Computed values

Compound & Symmetry & Case & Method & Result \\
\hline
ZrCl (zirconium chloride) & No. 129 & - & r2SCAN+rVV10 & density 4.42 g/cm³; atomization energy per atom 4.60 eV/atom; electronic density of states at the Fermi level N(EF) 0.383 per eV per atom \\
Li2CdGeO4 & I-42m & - & r²SCAN & static εr 7.6 \\
Cs2BiNb5O15 (cesium bismuth niobium oxide) & No. 100 & - & HSE06 & ΔHf -2.51 eV/atom \\
Zr2SiSb3 & P-4m2 & - & r²SCAN & magnetization M 0.00 μB per atom \\
KBSe2 & No. 70 & - & a learned potential, on a structure that the potential relaxed and DFT didn't & mean atomic volume of the structure optimised with a machine-learned potential and not with DFT 24.56 Å³/atom; formation energy from a machine-learning potential on its own relaxed structure without DFT relaxation -0.734 eV/atom; MLIP energy above competing phases (MLIP-relaxed structure, no DFT relaxation) 33 meV atom⁻¹ \\
KLiSiF6 & No. 163 & - & r²SCAN & optical dielectric constant 1.80 \\
K2Li2Be3F10 (potassium lithium beryllium fluoride) & No. 43 & - & r2SCAN, of the electrons alone, at long wavelengths & Δn 0.004; optical refractive index 1.350 \\
rhombohedral perovskite CsGeI3 & - & - & r2SCAN+rVV10 & lowest zone-center optical phonon frequency 32 cm⁻¹; highest phonon frequency at Γ with the non-analytical term correction 169 cm⁻¹; mean wavenumber of the polar vibrational modes 58 cm⁻¹ \\
LaBr2 & I4/mmm & - & r2SCAN+rVV10 & density 5.66 g/cm³; formation energy ΔEcp relative to the most competing phases 14 meV atom⁻¹; atomization energy per atom 4.46 eV/atom; electronic density of states at the Fermi level N(EF) 0.32 per eV per atom \\
gamma-CuBe & - & (110) facet & RPBE & Ead of O using RPBE -1.04 eV \\
Hf2In5C & R-3m & - & r2SCAN+rVV10, from the Fermi surface & average Drude plasma frequency 5.09 eV \\
K3CuMo2O8 (potassium copper molybdenum oxide) & No. 15 & element: O & r²SCAN & average O 1s screening shift 1.43 eV \\
Li2Mg2HgCd5 & P4/mmm & - & r²SCAN & calculated band gap 0.00 eV \\
elpasolite Cs2NaBiBr6 & - & - & DD-r2SCANH with spin-orbit coupling & Eg^dir − Eg (DD-r2SCANH) 0.31 eV \\
Cs4Na3Ac7O14 & R-3m & - & r²SCAN & optical dielectric constant 3.63; lowest zone-center optical phonon frequency 11 cm⁻¹; highest phonon frequency at Γ with the non-analytical term correction 448 cm⁻¹; mean wavenumber of the polar vibrational modes 133 cm⁻¹; lattice contribution to the static permittivity 16.5 \\
K2Ti2O5 (potassium titanium oxide) & No. 12 & - & HSE06 & magnetization M 0.00 μB per atom \\